Simulation summary

## CoZrSi [Pnma]
r2SCAN results
remark: the magnetic order is undecided
net spin moment: 0.27 μB/atom

## Sc<sub>4</sub>C<sub>3</sub> [I-43d]
PBEsol results
net spin moment: 0.00 μB/atom